[r2SCAN ΔSCF on r2SCAN+rVV10 geometries] monoclinic HfO2 with a fluorinated (001) face carrying bridging fluorine at an areal density of 7.6 nm⁻², N atom (bonded to 2 C and Si, and to Hf of the surface) of intact adsorbed SiMe2(NMe2)2, coverage 0.95 per nm² (remark: not checked against measurements; one of several forms of this termination; the surface is metastable, as it has a lower form): core-level N 1s binding-energy shift (relative to N bonded to 2 C and Si in gaseous SiMe2(NMe2)2) = 0.96 eV, initial-state part of the N 1s shift (relative to N bonded to 2 C and Si in gaseous SiMe2(NMe2)2) = 2.37 eV, final-state (screening) part of the N 1s shift (relative to N bonded to 2 C and Si in gaseous SiMe2(NMe2)2) = -1.41 eV
[PBEsol on r2SCAN geometries] Al3Ni2 [P-3m1], vacancy-mediated Ca diffusion, on Al's site, paired with a vacancy of Al (remark: not checked against measurements; activation energies built on it missed their lab check): migration barrier (within the (001) plane) = 2.70 eV, upper bound on the migration barrier (in all three dimensions) = 3.05 eV, top of the highest hop in which the guest moves (above the lowest guest-vacancy pair) = 2.72 eV
[r2SCAN+rVV10] amorphous SiO2 surface carrying 4.1 × 10¹⁴ OH/cm², band of the symmetric Si-O stretch of O bonded to two Si (mixed with the rock of CH3 bonded to Si; motion of the slab's own bonds; 2 modes per cell) at the reacting site after the step O-H* + O-SiMe2(NMe2)* → (O)2SiMe2* + HNMe2 (earlier: SiMe2(NMe2)2 binds at O-H and loses NMe2 as HNMe2), 1.5 nm² cell (remark: not checked against measurements; one small patch, and a learned potential made the glass; the product may have lower forms; less sure, as it couples to atoms that were held): infrared intensity (per cell, field normal to the surface) = 8.2 km/mol
[r2SCAN on HSE06 geometries] alpha-Al2O3 [R-3c], Si–Ge defect pair (Si_Al–Ge_Al), charge -1, spin 1/2, about C3 symmetry, nucleus: Si with 6 O at 1.77 to 1.87 Å, part of the defect, 3.29 Å from the atom with the most spin (remark: this charge is never the stable one; the isotropic part lacks core polarization): isotropic ²⁹Si hyperfine coupling a = 1.71 MHz, axial ²⁹Si hyperfine coupling b (A∥ = a + 2b) = -0.49 MHz
[DD-PBE0 + transition-state theory with r2SCAN prefactors] H_i in a-In-Ga-Zn-O (In:Ga:Zn = 4:2:3), 168-atom sample no. 5 (remark: a learned potential made the glass; the activation energy is too high, to judge by measurements): log10 of the diffusivity's Arrhenius prefactor in cm²/s (charge +1, 100 to 400 °C) = -0.4
[PBEsol (partly with r2SCAN force constants) + T-matrix and Boltzmann transport] zincite (ZnO), substitutional Cu on the Zn site (Cu_Zn), charge +1, 2 unpaired electrons, no free-carrier scattering, 1e20 defects/cm³, 300 K, relaxation-time approximation (remark: the same calculation in r2SCAN missed its lab check on dopants that give free carriers; the defect's scattering is probably a little low; leaves out scattering by the defect's spin or reorientation; the change in the bonds probably reaches beyond the atoms calculated; from a small supercell, whose images affect the defect strongly; sensitive to a small gap between the defect's levels): phonon frequency (below which 50% of the heat is carried) = 2.0 THz, phonon mean free path (below which 50% of the heat is carried) = 110 nm
[TASK] interstitial O atom in the vicinity of the a-Al2O3/a-InGaZn4O7 interface, 6.7 Å into the amorphous InGaZn4O7 from interface 1, bonded to 2 O at charge +2, bonded to 1 Ga + 1 In + 2 Zn at charge -2 (remark: one site in one model; a metastable level in HSE06; the glass itself may hold the carrier; the same calculation in HSE06 missed its lab check): transition level above valence band of amorphous InGaZn4O7 (+1/0) = 0.11 eV, transition level above valence band of amorphous InGaZn4O7 (0/-1) = 0.55 eV, transition level above valence band of amorphous InGaZn4O7 (-1/-2) = 0.39 eV
[r2SCAN+rVV10] a shorted capacitor of wurtzite Zn0.67Mg0.33O (0001) between N-ended HfN(111) electrodes, 8 cation planes thick, ordered alloy with zigzag chains of the rarer cation, rock-salt HfN strained to fit the film, abrupt single-domain model, at the interface that the polarization points toward (remark: not checked against measurements; an electrode reconstructed): areal density of contacts from the film's Zn to the electrode's Hf = 22.0 per nm², shortest length of contacts from the film's Zn to the electrode's Hf = 3.47 Å, mean length of contacts from the film's Zn to the electrode's Hf = 3.48 Å, areal density of contacts from the film's Mg to the electrode's Hf = 11.0 per nm², shortest length of contacts from the film's Mg to the electrode's Hf = 3.53 Å, mean length of contacts from the film's Mg to the electrode's Hf = 3.53 Å
[harmonic transition-state theory on optB88-vdW//rev-vdW-DF2] HCOOH* dissociation to COOH* + H* on CO/Mo(110) with 7.1 CO species/nm², 1.12 nm² cell (remark: the same calculation in rev-vdW-DF2 missed its lab check on clean surfaces' barriers; the barrier may be too high, as the path starts above the reactants' lowest state): log10 of the forward rate constant in s⁻¹ (200 °C) = 9.6, log10 of the forward rate constant in s⁻¹ (300 °C) = 10.2, log10 of the forward rate constant in s⁻¹ (400 °C) = 10.7, log10 of the backward rate constant in s⁻¹ (300 °C, per site at unit coverages) = 5.0
[RPBE//rev-vdW-DF2] the reaction HCOOH* → CHOH* + O* on Ru(0001) precovered with 1.9 (MeCp) per nm², 1.59 nm² cell (remark: not checked against measurements; an adsorbed state may be short-lived): reaction energy (each species adsorbed separately) = -0.16 eV
[r2SCAN meta-GGA] Ni3Si [Pm-3m], substitutional Zr on the Si site (Zr_Si): Bader charge of Zr = 1.53 e, magnetic moment of Zr = 0.02 μB, relaxation volume = 9.8 Å³, shortest Zr-Ni distance = 2.55 Å
[r2SCAN meta-GGA] HfZrO4 [Pc], Sc on Hf's site next to Sc on Hf's site, polar orthorhombic phase, Hf and Zr in alternate (001) planes, charge 0 (remark: such values missed their lab check): initial-state O 1s binding-energy shift from the perfect crystal (one atom 3.0 Å from the defect's centre, the lower in value of 2 sorts there) = -0.13 eV, initial-state O 1s binding-energy shift from the perfect crystal (one atom 3.0 Å from the defect's centre, the higher in value of 2 sorts there) = -0.02 eV, initial-state O 1s binding-energy shift from the perfect crystal (one atom 3.1 Å from the defect's centre) = -0.03 eV, initial-state O 1s binding-energy shift from the perfect crystal (one atom 3.7 Å from the defect's centre) = 0.17 eV, initial-state O 1s binding-energy shift from the perfect crystal (one atom 3.8 Å from the defect's centre) = -0.08 eV, initial-state O 1s binding-energy shift from the perfect crystal (one atom 4.0 Å from the defect's centre, the lower in value of 2 sorts there) = -0.21 eV
[PBEsol (partly with r2SCAN force constants) + T-matrix and Boltzmann transport] zinc-blende GaSb [F-43m], substitutional W on the Ga site (W_Ga), charge +1, 2 unpaired electrons, no free-carrier scattering, 1e20 defects/cm³ (remark: the same calculation in r2SCAN missed its lab check on dopants that give free carriers; leaves out scattering by the defect's spin or reorientation; the host's gap nearly or wholly closes in this functional): lattice thermal conductivity at 300 K (with only the defect's mass change) = 17.9 W/(m K)
[HSE06 on r2SCAN geometries] amorphous oxide with a metal composition of In:Ga:Zn = 3:2:1, O atom (bonded to 1 In, 2 Ga and 1 Zn; 2.78 Å from the defect) at interstitial H (charge -1; as H on metal; nearest metals Ga at 1.7 Å, Ga at 1.9 Å, Ga at 2.8 Å, Ga at 2.9 Å and In at 3.3 Å) (remark: such values missed their lab check; a learned potential made the glass; usually not the lowest form at this charge): quadrupole coupling C_Q of ¹⁷O = 2.88 MHz
[DFT (PBEsol)] C diffusion along the Σ7 (321)[-111] symmetric tilt grain boundary in fcc Ir (remark: the same calculation in r2SCAN missed its lab check): segregation energy from its most stable site in bulk Ir (negative if bound) = -1.38 eV
[G0W0@ωB97X-D3(BJ)//ωB97X-D3(BJ)] gaseous PtCl2(cod), name: dichloro(1,5-cyclooctadiene)platinum (remark: not checked against measurements): binding energy of occupied level 19 (counted from the highest, with levels of like energy grouped) = 18.3 eV, binding energy of occupied level 20 (counted from the highest, with levels of like energy grouped) = 19.2 eV, binding energy of occupied level 21 (counted from the highest, with levels of like energy grouped) = 20.7 eV, binding energy of occupied level 22 (counted from the highest, with levels of like energy grouped) = 22.6 eV, binding energy of occupied level 23 (counted from the highest, with levels of like energy grouped) = 23.0 eV, binding energy of occupied level 24 (counted from the highest, with levels of like energy grouped) = 23.1 eV
[binary-encounter-Bethe (BEB) theory on G0W0 levels//ωB97X-D3(BJ)] gaseous SiOI, name: iodooxosilicon (remark: not checked against measurements): electron energy at the peak of the ionization cross section = 65 eV
[LAK on r2SCAN geometries] amorphous oxide with a metal composition of In:Ga:Zn = 1:3:6, Zn atom (bonded to 4 O; 3.68 Å from the defect) at interstitial H (charge -1; as H on metal; nearest metals Zn at 1.7 Å, Ga at 1.7 Å, Zn at 2.5 Å, Zn at 2.9 Å and Zn at 3.1 Å) (remark: such values missed their lab check; a learned potential made the glass; usually not the lowest form at this charge): quadrupole coupling C_Q of ⁶⁷Zn = 30.5 MHz
[r2SCAN meta-GGA] interstitial Mo atom in densified a-SiO2, charge 0, mean over cells (remark: the glass is a bond-switching model): Bader charge of Mo (at the transition state of migration) = 0.64 e, net spin moment (at the transition state of migration) = 4 μB, distance from Mo to its nearest atom (at the transition state of migration) = 2.11 Å, strain energy of the glass (at the transition state of migration) = 2.70 eV
[RPBE] Zr impurity at the Sigma 11 (113) symmetric tilt boundary about [1-10] in fcc Al, one solute atom per 0.93 nm² (remark: only its sign in r2SCAN was checked against measurements; may depend on the cell's size): Rice-Wang change in the work of separation per solute atom (negative if embrittling) (solute at its most stable site on either fracture surface) = 0.39 eV
[HSE06 on r2SCAN geometries] a-In-Zn-O (cation ratio In:Zn = 1:5), O atom (bonded to 1 In and 3 Zn; 3.98 Å from the defect) at interstitial H (charge +1; as a hydroxyl; nearest metals Zn at 2.4 Å, Zn at 2.4 Å, Zn at 2.5 Å, Zn at 2.6 Å and Zn at 2.7 Å) (remark: such values missed their lab check; a learned potential made the glass; includes a lasting rearrangement of the glass): quadrupole coupling C_Q of ¹⁷O = -3.10 MHz
[LAK on r2SCAN geometries] InGaZnO4 in the amorphous state, O atom (bonded to 1 In, 1 Ga and 1 Zn; 2.80 Å from the defect) at an O vacancy with one H 3.5 Å away (charge -1; as H on metal; the missing O was bonded to 3 In and 1 Zn; the metals nearest to the vacant site are Zn at 1.5 Å, Zn at 1.7 Å, Zn at 1.8 Å, Zn at 2.4 Å and Zn at 3.2 Å) (remark: such values missed their lab check; a learned potential made the glass; metals trap two of the electrons, and in HSE06 such forms are almost never as stable as charge +1; includes a lasting rearrangement of the glass): quadrupole coupling C_Q of ¹⁷O = 4.02 MHz
[LAK on r2SCAN geometries] amorphous oxide with a metal composition of In:Ga:Zn = 5:1:3, O atom (bonded to 4 In; 3.62 Å from the defect) at interstitial H (charge +1; as a hydroxyl; nearest metals Zn at 2.6 Å, In at 2.6 Å, In at 2.7 Å, In at 2.7 Å and In at 2.8 Å) (remark: such values missed their lab check; a learned potential made the glass): quadrupole coupling C_Q of ¹⁷O = 3.42 MHz
[r2SCAN+rVV10 on rev-vdW-DF2 geometries] bare (100)-oriented TiN surface, ordered monolayer of the thiol C11H22S (R-SH → RS* + ½ H2, R = undec-10-enyl), 4.48 molecules per nm², 2 per cell (remark: this kind of calculation missed its lab check; such changes were mostly too negative): change in work function on coating = 1.72 eV
[HSE06 hybrid DFT] V_O–H complex near the a-HfO2/a-SiO2 interface, 2.7 Å into the amorphous HfO2 from interface 1 (remark: one site in one model; includes a wider rearrangement of the stack; a lower structure may be missing; not checked against measurements): passivation reaction energy (negative if exothermic) exchanging atoms with H2 molecules (Fermi level at mid-gap of amorphous HfO2) = 0.02 eV
[DFT (PBEsol)] 2H-WSe2 [P6_3/mmc], H–O defect pair (H_i–O_Se), 2H polytype, at the measured lattice, charge 0, C3v symmetry, local vibrational mode: the 2nd highest of 4, a bend or wag of H across its bond to O, 2-fold degenerate: harmonic wavenumber (72-site cell, one k-point) = 741 cm-1
[r2SCAN meta-GGA] a-Ga-Zn-O (cation ratio Ga:Zn = 1:2), O atom (bonded to 2 Ga and 2 Zn; 1.85 Å from the defect) at an O vacancy holding one H (charge -1; as H on metal; the missing O was bonded to 3 Ga; nearest metals Ga at 1.5 Å, Ga at 1.9 Å, Ga at 2.0 Å, Zn at 2.5 Å and Zn at 3.4 Å) (remark: such values missed their lab check; a learned potential made the glass; it may ionize in a larger cell; metals trap two of the electrons, and in HSE06 such forms are almost never as stable as charge +1): quadrupole coupling C_Q of ¹⁷O = 2.67 MHz, field-gradient asymmetry η = 0.88
[r2SCAN on HSE06 geometries] wurtzite GaN [P6_3mc], Zn–Fe defect pair (Zn_Ga–Fe_Ga), charge -1, spin 5/2, about Cs symmetry, nucleus: Ga with 4 N at 1.94 to 1.95 Å, 3.19 Å from the atom with the most spin, mean of 2 alike, the higher in isotropic coupling's size of 2 such: quadrupole coupling eQVzz/h of ⁶⁹Ga = 1.69 MHz, net spin on the atom (in its Voronoi cell) = 0.009 electrons
[r2SCAN ΔSCF on r2SCAN+rVV10 geometries] unpassivated germanium (100) in the p(2×2) tilted-dimer structure, Zr atom (in C9H17N2Zr; bonded to 2 N and 5 C, and to Ge of the surface) of the adsorbed product of the step ZrCp(NMe2)3 → Zr(C5H5)(NMe2)2* + NMe2*, coverage 0.78 per nm² (remark: its lab check passed, but had no case like this; its calibration, in a metal, may not carry over; the product may have lower forms; less sure, as electrons probably drifted into a level that the hole pulls down; less sure for a transition metal in a compound): core-level Zr 3d5/2 binding energy (from the vacuum level of the adsorbate-free surface, calibrated to one measured line) = 185.56 eV
[r2SCAN+rVV10] polar orthorhombic (Pca21) HfO2 with La on 3.12% of the cation sites and H on 1.56% of the anion sites, stress-free, one quasi-random Hf31LaO63H cell, single domain, axis 1 the long one and 3 along the polarization as counted from fluorite: clamped-ion piezoelectric constant e33 = 0.60 C/m², internal-strain part of the piezoelectric constant e33 = -2.03 C/m², clamped-ion elastic constant C33 = 444 GPa
[RPBE] diffusion of the interstitial B along the coincidence interface of Al3Sc(111) with Ta-terminated WC-type TaN(0001), matched at 1:4 surface cells, rotated by 0°, TaN strained by -1.6% and -1.6% (remark: the same calculation in r2SCAN missed its lab check; an idealized interface): migration barrier (along [10-1]) = 1.71 eV, migration barrier (along [-12-1]) = 1.71 eV, migration barrier in the easiest direction minus the bulk's = 0.14 eV, migration barrier in the easiest direction minus the bulk's, plus the segregation energy = -0.62 eV
[r2SCAN+rVV10] bilayer of MoSiGeN4 (N-Ge-N-Mo-N-Si-N from the bottom) on MoSi2N4 with its upper layer shifted 5/6 of the cell's long diagonal from AbBcBbA AcCbCcA stacking, sites lettered from the bottom, anions in capitals, strained to a common lattice, AbBcBbA BaAcAaB is at 1/3 (remark: not checked against measurements): energy relative to AbBcBbA BaAcAaB stacking = 62.28 meV per unit cell, interlayer spacing between the facing atomic planes = 3.216 Å, electrostatic potential step (vacuum above minus below) = 568.5 mV